First-principles data

formula; system; functional; remark; Bader charge of the Sb atom (in the second atomic layer) [e]; Bader charge of the Sb atom (in the fourth atomic layer) [e]
H-covered (0001) surface of GaN; neutral Sb atom on N's site, three out of four top-layer atoms carry H, 1.05 nm² simulation cell; r²SCAN+rVV10; includes a rearrangement of the surface; -0.12; -0.78